Calculated properties

Bi$_3$Ba in Pm$\bar{3}$m, at the r2SCAN equilibrium geometry by hybrid DFT (HSE06) (remark: without dispersion, so weakly bound layers or chains may lie too far apart; the lattice has imaginary phonons at 295 K in one or more functionals) => ρ₀λ figure of merit in the constant-mean-free-path approximation 13.6 ×10⁻¹⁶ Ω m²
mitrofanovite Pt$_3$Te$_4$ in R$\bar{3}$m, at the r2SCAN equilibrium geometry by LAK (remark: without dispersion, so weakly bound layers or chains may lie too far apart) => (ρ₀λ)_a, constant mean free path 17.4 ×10⁻¹⁶ Ω m², (ρ₀λ)_c, constant mean free path 51.0 ×10⁻¹⁶ Ω m², resistivity scaling figure of merit ρλ (constant-λ approximation, from orientation-averaged σ) 22.3 ×10⁻¹⁶ Ω m²
TaTe$_4$ in P4/mcc, at the r2SCAN equilibrium geometry by LAK (remark: without dispersion, so weakly bound layers or chains may lie too far apart) => (ρ₀λ)_a, constant mean free path 67.2 ×10⁻¹⁶ Ω m², (ρ₀λ)_c, constant mean free path 23.6 ×10⁻¹⁶ Ω m², resistivity scaling figure of merit ρλ (constant-λ approximation, from orientation-averaged σ) 41.6 ×10⁻¹⁶ Ω m²
Ir$_5$Hf$_3$B$_2$ in P4/mbm, at the r2SCAN equilibrium geometry by hybrid DFT (HSE06) => (ρ₀λ)_a, constant mean free path 518 ×10⁻¹⁶ Ω m², (ρ₀λ)_c, constant mean free path 5.56 ×10⁻¹⁶ Ω m², resistivity scaling figure of merit ρλ (constant-λ approximation, from orientation-averaged σ) 16.3 ×10⁻¹⁶ Ω m²
Li4La3Ge4 in Immm, r2SCAN structure, axes a < b < c by DFT (PBEsol) => (ρ₀λ)_a, constant mean free path 24.0 ×10⁻¹⁶ Ω m², b-axis ρ₀λ figure of merit in the constant-mean-free-path approximation 54.1 ×10⁻¹⁶ Ω m², (ρ₀λ)_c, constant mean free path 39.4 ×10⁻¹⁶ Ω m², resistivity scaling figure of merit ρλ (constant-λ approximation, from orientation-averaged σ) 35.1 ×10⁻¹⁶ Ω m²
CoW$_2$B$_2$ in Immm by r2SCAN+SOC (remark: not checked against measurements) => (ρ₀λ)_a, constant mean free path 10.8 ×10⁻¹⁶ Ω m², b-axis ρ₀λ figure of merit in the constant-mean-free-path approximation 8.74 ×10⁻¹⁶ Ω m², (ρ₀λ)_c, constant mean free path 15.2 ×10⁻¹⁶ Ω m², product of bulk resistivity and electron mean free path, averaged over current directions, with constant mean free path 11.0 ×10⁻¹⁶ Ω m²
orthorhombic OsB$_2$, DFT-r2SCAN optimised structure, a$_0$ < c$_0$ < b$_0$ by hybrid DFT (HSE06) => (ρ₀λ)_a, constant mean free path 24.0 ×10⁻¹⁶ Ω m², b-axis ρ₀λ figure of merit in the constant-mean-free-path approximation 12.8 ×10⁻¹⁶ Ω m², (ρ₀λ)_c, constant mean free path 20.0 ×10⁻¹⁶ Ω m², resistivity scaling figure of merit ρλ (constant-λ approximation, from orientation-averaged σ) 17.6 ×10⁻¹⁶ Ω m²
Ti$_2$ZrH$_4$ in Fd$\bar{3}$m, at the r2SCAN equilibrium geometry by r2SCAN+SOC (remark: its Fermi surface is small, so slight doping could change this greatly) => ρ₀λ figure of merit in the constant-mean-free-path approximation 260 ×10⁻¹⁶ Ω m²
YMgPd in P-62m, r2SCAN structure by r2SCAN+SOC => (ρ₀λ)_a, constant mean free path 25.5 ×10⁻¹⁶ Ω m², (ρ₀λ)_c, constant mean free path 10.1 ×10⁻¹⁶ Ω m², resistivity scaling figure of merit ρλ (constant-λ approximation, from orientation-averaged σ) 16.9 ×10⁻¹⁶ Ω m²
Pb$_2$K in P6$_3$/mmc, at the r2SCAN equilibrium geometry by r2SCAN+SOC => (ρ₀λ)_a, constant mean free path 28.2 ×10⁻¹⁶ Ω m², (ρ₀λ)_c, constant mean free path 25.8 ×10⁻¹⁶ Ω m², resistivity scaling figure of merit ρλ (constant-λ approximation, from orientation-averaged σ) 27.4 ×10⁻¹⁶ Ω m²
ZrGeTe in P4/nmm, at the r2SCAN equilibrium geometry by hybrid DFT (HSE06) => (ρ₀λ)_a, constant mean free path 22.6 ×10⁻¹⁶ Ω m², (ρ₀λ)_c, constant mean free path 170 ×10⁻¹⁶ Ω m², resistivity scaling figure of merit ρλ (constant-λ approximation, from orientation-averaged σ) 31.8 ×10⁻¹⁶ Ω m²
LiBi in P4/mmm by DFT (r2SCAN) (remark: not checked against measurements) => (ρ₀λ)_a, constant mean free path 8.40 ×10⁻¹⁶ Ω m², (ρ₀λ)_c, constant mean free path 16.9 ×10⁻¹⁶ Ω m², product of bulk resistivity and electron mean free path, averaged over current directions, with constant mean free path 10.1 ×10⁻¹⁶ Ω m²
Ir$_2$LaAs$_2$ in P4/nmm, at the r2SCAN equilibrium geometry by r2SCAN+SOC => (ρ₀λ)_a, constant mean free path 18.2 ×10⁻¹⁶ Ω m², (ρ₀λ)_c, constant mean free path 30.5 ×10⁻¹⁶ Ω m², resistivity scaling figure of merit ρλ (constant-λ approximation, from orientation-averaged σ) 21.0 ×10⁻¹⁶ Ω m²
SnRh in P2$_1$3, at the r2SCAN equilibrium geometry by DFT (PBEsol) => ρ₀λ figure of merit in the constant-mean-free-path approximation 46.3 ×10⁻¹⁶ Ω m²
In$_3$Mg in Pm$\bar{3}$m, at the r2SCAN equilibrium geometry by DFT (PBEsol) => ρ₀λ figure of merit in the constant-mean-free-path approximation 9.41 ×10⁻¹⁶ Ω m²
Ag$_2$LiGe in Fm$\bar{3}$m, at the r2SCAN equilibrium geometry by DFT (PBEsol) => ρ₀λ figure of merit in the constant-mean-free-path approximation 12.1 ×10⁻¹⁶ Ω m²
L10 CdPd, at the r2SCAN equilibrium geometry by DFT (r2SCAN) => (ρ₀λ)_a, constant mean free path 14.6 ×10⁻¹⁶ Ω m², (ρ₀λ)_c, constant mean free path 8.53 ×10⁻¹⁶ Ω m², resistivity scaling figure of merit ρλ (constant-λ approximation, from orientation-averaged σ) 11.8 ×10⁻¹⁶ Ω m²
beta′-AgMg by DFT (r2SCAN) (remark: not checked against measurements) => ρ₀λ figure of merit in the constant-mean-free-path approximation 9.23 ×10⁻¹⁶ Ω m²
Ir$_5$La in P6/mmm, at the r2SCAN equilibrium geometry by DFT (r2SCAN) => (ρ₀λ)_a, constant mean free path 9.34 ×10⁻¹⁶ Ω m², (ρ₀λ)_c, constant mean free path 5.58 ×10⁻¹⁶ Ω m², resistivity scaling figure of merit ρλ (constant-λ approximation, from orientation-averaged σ) 7.63 ×10⁻¹⁶ Ω m²
Rh$_7$Sc$_4$Ge$_6$ in Im$\bar{3}$m, at the r2SCAN equilibrium geometry by DFT (r2SCAN) => ρ₀λ figure of merit in the constant-mean-free-path approximation 21.1 ×10⁻¹⁶ Ω m²
Sn$_4$Rh in I4$_1$/acd, at the r2SCAN equilibrium geometry by r2SCAN+SOC => (ρ₀λ)_a, constant mean free path 22.1 ×10⁻¹⁶ Ω m², (ρ₀λ)_c, constant mean free path 27.9 ×10⁻¹⁶ Ω m², resistivity scaling figure of merit ρλ (constant-λ approximation, from orientation-averaged σ) 23.7 ×10⁻¹⁶ Ω m²
Pt$_2$LuSi$_2$ in I4/mmm by hybrid DFT (HSE06) (remark: not checked against measurements; the lattice has imaginary phonons at 295 K in one or more functionals) => (ρ₀λ)_a, constant mean free path 13.0 ×10⁻¹⁶ Ω m², (ρ₀λ)_c, constant mean free path 9.00 ×10⁻¹⁶ Ω m², product of bulk resistivity and electron mean free path, averaged over current directions, with constant mean free path 11.3 ×10⁻¹⁶ Ω m²
Bi2Ir2O7 in Fd-3m, r2SCAN structure by r2SCAN+SOC => ρ₀λ figure of merit in the constant-mean-free-path approximation 32.8 ×10⁻¹⁶ Ω m²
ThCr2Si2-type Rh$_2$BaAs$_2$ in I4/mmm, at the r2SCAN equilibrium geometry by LAK => (ρ₀λ)_a, constant mean free path 13.6 ×10⁻¹⁶ Ω m², (ρ₀λ)_c, constant mean free path 17.5 ×10⁻¹⁶ Ω m², resistivity scaling figure of merit ρλ (constant-λ approximation, from orientation-averaged σ) 14.7 ×10⁻¹⁶ Ω m²